Simulation summary

* amorphous SiO2 with 4.1 OH/nm², reaction O-H* + AlMe2(OiPr) → O-AlMe(OiPr)* + CH4 (AlMe2(OiPr) = isopropoxodimethylaluminium) at a full inhibitor layer of (dimethylamino)trimethylsilane (bound by SiMe3(NMe2) + H* → SiC3H9* + C2H7N; 2.8 per nm²), less one molecule per cell,, 1.45 nm² cell, gas at 10 Pa: transition-state theory on HSE06-D3(BJ)//r2SCAN+rVV10 (remark: not checked against measurements; an unconfirmed saddle; one patch of a glass that a learned potential made; the separated products may be too high; the slab has a lower form; with estimated vibrations) lg(r_net / s⁻¹) per site, competing pathways excluded, T = 150 °C 2.1, lg(r_net / s⁻¹) per site, competing pathways excluded, T = 250 °C 1.2, lg(r_net / s⁻¹) per site, competing pathways excluded, T = 350 °C 0.5